r²SCAN+rVV10//rev-vdW-DF2 predicts that the formation of Al(N(CH3)2)3* and F* from Al(N(CH3)2)3F* on the RuAl(100) slab terminated by Al atoms (remark: the same calculation in rev-vdW-DF2 missed its lab check) has an activation barrier from the adsorbed reactant of 0.57 eV. RPBE//r²SCAN+rVV10 predicts that the reaction O(surface) + Cl2(g) → 2 Cl(surface) + 1/2 O2(g) on (111) surface of cubic bixbyite Y2O3, initially clean, after substitution of 2 Cl for each of 0.5 O atoms per nm² (A = 1.94 nm² per surface cell) (remark: not checked against measurements) has a mean reaction energy (from zero up to this coverage) of -2.45 eV. r²SCAN+rVV10 with HSE06 band edges + a hydrogenic model with r²SCAN's band mass gives interstitial Cl in alpha-GeTe (R3m) (remark: a lower state may be missing; the guest may have taken a host atom's site; spin-orbit coupling matters here, and is left out; this method missed its lab check) a transition level above valence band (0/-1) of 0.00 eV and a transition level below conduction band (0/-1) of 0.72 eV. transition-state theory on ωB97M-V//r²SCAN+rVV10 gives H2O adsorbed on a full inhibitor layer of trimethoxy(propyl)silane (bound by Si(nPr)(OMe)3 + H* → SiC5H13O2* + CH4O; 1.6 per nm²) on OH-terminated amorphous Ta2O5 (4.7 OH nm⁻²) (1.27 nm² slab cell, gas phase at 10 Pa) (remark: r2SCAN+rVV10 missed its lab check on layers' densities and losses; one patch of a glass that a learned potential made; the slab has a lower form) a log10 of the equilibrium fractional coverage by the intact molecule, ignoring reactions (250 °C) of -7.0. transition-state theory on optB88-vdW//r²SCAN+rVV10 (no better than guessing on published processes) predicts that the initial uptake of tetrakis(dimethylamido)hafnium after the inhibitor butylamine (100 Pa; a layer with a one-molecule gap in each cell wherever it stays) on clean ruthenium (0001) versus OH-terminated amorphous HfO2 (6.7 OH/nm²) (partial pressure of the precursor: 10 Pa) (remark: r2SCAN+rVV10 missed its lab check on sticking probabilities; first steps on ideal surfaces, not a film's selectivity; one patch of a glass that a learned potential made; this approach missed its lab check on selectivity) has a log10 of the uptake rate on Ru(0001) over that on HfO2 (150 °C) of 0.0. r²SCAN on r²SCAN+rVV10 geometries predicts that a surface O atom (bonded to H, Ga and In; level with the adsorbate-free surface's top heavy atom) beside reacted acetic acid (split into C2H3O2 (on In and Zn) and H (on O)) on bare non-crystalline InGaZnO4 (coverage 0.86 × 10¹⁴ cm⁻²) (remark: one small patch, and a learned potential made the glass; other products may be lower) has a Bader charge of O (ground state) of -1.24 e and a Bader charge of O (with the core hole, counting its charge) of -0.80 e. rev-vdW-DF2//r²SCAN+rVV10 predicts that the reaction O-H* + Hf(NMe2)4 → O-Hf(NMe2)3* + HNMe2 (first ligand exchange) on hydroxylated β-Ga2O3(010), with 5.8 terminal OH and 5.8 bridging OH per nm² (1.37 nm² cell) (remark: not checked against measurements; other bonds change too) has a reaction energy (from the separated reactants to the separated products) of -1.41 eV, a reaction energy (from the separated reactants to the adsorbed products, before desorption) of -2.23 eV and a desorption energy of the gaseous product of 0.82 eV. harmonic transition-state theory on rev-vdW-DF2 gives the reaction CH2C(O)CHC(CH2)O* → CH2C(O)CHC(CH)O* + H* on Co(0001) (remark: this method missed its lab check on barriers) a log10 of the forward rate constant in s⁻¹ (200 °C) of 6.2, a log10 of the forward rate constant in s⁻¹ (300 °C) of 7.5, a log10 of the forward rate constant in s⁻¹ (400 °C) of 8.4 and a log10 of the backward rate constant in s⁻¹ (300 °C, per site at unit coverages) of 8.5. transition-state theory on r²SCAN+rVV10 gives the reaction Mo(NMe2)4 → Mo(NMe2)3* + NMe2* (Mo(NMe2)4 = tetrakis(dimethylamido)molybdenum) at a full inhibitor layer of acetic acid (bound by AcOH → C2H3O2* + ½ H2; 7.4 per nm²), less one molecule per cell, on clean W(110) surface (1.48 nm² slab cell, gas phase at 10 Pa) (remark: not checked against measurements; from a constrained structure, not a true saddle; the inhibitors move aside, over an unknown barrier; with estimated vibrations) a log10 of the prefactor of the reaction from the adsorbed state in s⁻¹ (250 °C) of 8.6 and a log10 of the rate constant of the reaction from the adsorbed state in s⁻¹ (250 °C) of -31.0. LAK on r²SCAN geometries predicts that an O atom (bonded to 4 In; 3.17 Å from the defect) at interstitial H (charge +1; as a hydroxyl; nearest metals In at 2.6 Å, In at 2.7 Å, Zn at 2.9 Å, In at 3.2 Å and In at 3.3 Å) in amorphous phase of In-Ga-Zn-O with 4:2:3 cation stoichiometry (remark: such values missed their lab check; a learned potential made the glass) has a quadrupole coupling C_Q of ¹⁷O of 2.33 MHz. rev-vdW-DF2//r²SCAN+rVV10 gives the reaction Ru(tmm)(CO)3 → Ru(tmm)(CO)2* + CO (Ru(tmm)(CO)3 = tricarbonyl(trimethylenemethane)ruthenium) at a full inhibitor layer of butyl(dimethylamino)dimethylsilane (bound by SiMe2(nBu)(NMe2) + H* → SiC6H15* + C2H7N; 2.1 per nm²), less one molecule per cell, on OH-terminated amorphous SiO2 (4.1 OH nm⁻²) (slab cell with a surface area of 1.45 nm²) (remark: not checked against measurements; one patch of a glass that a learned potential made; the slab has a lower form) a transition-state energy (relative to the separated reactants) of 1.22 eV, an activation barrier (from the adsorbed state) of 1.79 eV, a shift of the transition-state energy by the inhibitor (inhibited less uninhibited surface, each at its best site) of 0.13 eV, a reaction energy (from the separated reactants to the adsorbed products) of 1.00 eV and a reaction energy (from the separated reactants to the separated products) of 1.16 eV. LDA predicts that perovskite-type SrTiO3 (monodomain P-1 phase under (111) epitaxial strain of -2%, referred to pseudocubic axes a ≤ b ≤ c, fixed-strain response at 0 K) (remark: the same calculation in r2SCAN+rVV10 missed its lab check; functionals disagree over twofold along one direction; omits the quantum motion that keeps real SrTiO3 non-polar) has a mean static permittivity of 190, a static permittivity normal to the film of 223, a static permittivity along a of 194, a static permittivity along b of 195 and a static permittivity along c of 181. RPBE//rev-vdW-DF2 predicts that SiF3CH3 adsorbed on the (10-12) facet of NbSi2 with Si as the terminating layer (remark: the same calculation in rev-vdW-DF2 missed its lab check) has an adsorption energy (negative if bound) of 0.09 eV and a formation energy (against CH4(g), SiH4(g), HF(g) and H2(g)) of -3.29 eV. rev-vdW-DF2 predicts that SiCl2SiCl3 adsorbed on the (111) facet of CoSi2 with Si as the terminating layer has a shortest bond from adsorbate Si to surface Co of 2.30 Å, a shortest bond from adsorbate Si to surface Si of 2.88 Å, a longest Cl-Si bond length within the adsorbate of 2.13 Å and a Si-Si bond length within the adsorbate of 2.38 Å. GGA-PBEsol predicts that the band of the bend of NH bonded to Mo and Si (the lower in wavenumber of 2 such; one mode per cell) at the reacting site after the step N-H* + MoO2Cl2 → N-MoO2Cl* + HCl on Si(100)-(2×1), with one NH2 and one H on each dimer, and every NH2 on the same side of the row (1.2 nm² cell) (remark: not checked against measurements; the product may have lower forms) has an infrared intensity (per cell, field normal to the surface) of 0.3 km/mol. HISS gives interstitial hydrogen in amorphous indium gallium oxide (In:Ga = 1:5) (Fermi energy at EC, chemical potential set by ½H2) (remark: a learned potential made the glass; the activation energy is too high, to judge by measurements) a standard deviation over samples of the lowest formation energy plus long-range migration barrier (charge +1) of 0.08 eV. DD-RSH-CAM predicts that interstitial Ru in zinc-blende GaAs (F-43m) has a distance from the Ru atom to its nearest neighbour, Ga (charge +2) of 2.57 Å, a distance from the Ru atom to its nearest neighbour, Ga (charge +1) of 2.54 Å and a distance from the Ru atom to its nearest neighbour, Ga (charge 0) of 2.53 Å. HSE06 on r²SCAN+rVV10 geometries predicts that a free-standing (010) film of 2 cation layers cut from brookite (Pbca) TiO2 (indexed on a 9.2 × 5.4 × 5.1 Å cell, bare) (remark: not checked against measurements; these methods wrongly put other TiO2 phases below rutile) has an energy of the crystal that it was cut from relative to the bulk rutile (P42/mnm) phase of -41.7 meV per cation. harmonic transition-state theory on RPBE//rev-vdW-DF2 predicts that the reaction C2H2(a) → CHC(a) + H(a) on IrSi(011), Si termination, b < a < c axis convention has a log10 of the forward rate constant in s⁻¹ (200 °C) of 1.9, a log10 of the forward rate constant in s⁻¹ (300 °C) of 4.0, a log10 of the forward rate constant in s⁻¹ (400 °C) of 5.4, a log10 of the backward rate constant in s⁻¹ (300 °C, per site at unit coverages) of 8.3 and a log10 of the reaction probability per collision from the gas (300 °C) of -0.4. ωB97M-V//ωB97X-D3(BJ) predicts that gaseous ZnCl2(SMe2) (name: dichloro(dimethyl sulfide)zinc) (remark: not checked against measurements) has a vertical ionization energy of 9.96 eV, an adiabatic ionization energy (the cation is in loosely held pieces) of 8.96 eV, an adiabatic electron affinity of 0.64 eV and an anion vertical detachment energy of 1.84 eV. scalar-relativistic LDA gives an isolated system of one neutral titanium atom and one neutral palladium atom (lowest electronic state found, head-on collision, vs. center-of-mass energy) (remark: not checked against measurements) a distance of closest approach (at 1000 eV) of 0.594 Å and a distance of closest approach (at 3000 eV) of 0.409 Å. r²SCAN gives fluorine substituting for oxygen in amorphous indium zinc oxide with In:Zn = 1:1 (charge +1, as a fluoride ion, with F bonded to In at 2.10 Å, Zn at 2.23 Å, In at 2.29 Å) (remark: a learned potential made the glass) a highest harmonic wavenumber of the defect's atoms, with the host held of 411 cm-1 and a Bader charge of that F of -0.79 e. r²SCAN with semicore states gives an In atom (bonded to 6 O at 2.14 to 2.62 Å) in amorphous indium-zinc oxide (1:3 In:Zn) (pristine, quenched model 2) (remark: such values missed their lab check, which had only other elements; a learned potential made the glass) a quadrupole coupling C_Q of ¹¹⁵In of 241 MHz. HSE06 on r²SCAN geometries gives the 30 In atoms in amorphous phase of In-Ga-Zn-O with 5:1:6 cation stoichiometry (pristine, quenched model 2) (remark: such values missed their lab check, which had only other elements; a learned potential made the glass) a mean size of the quadrupole coupling C_Q of ¹¹⁵In (over all) of 196 MHz, a mean size of the quadrupole coupling C_Q of ¹¹⁵In (over the 14 bonded to 5 O) of 227 MHz and a mean size of the quadrupole coupling C_Q of ¹¹⁵In (over the 13 bonded to 6 O) of 167 MHz.